Simulation summary

At the HSE06 level, Cs3K2AgSb2 [R-3m] shows a calculated bandgap of 1.55 eV. At the HSE06 level, CuAu-ordered Ga0.5Al0.5As [P-4m2] (remark: doubtful: it includes the strain energy of another functional's geometry) shows a total-energy difference E − E_R3m of 1.18 meV/atom.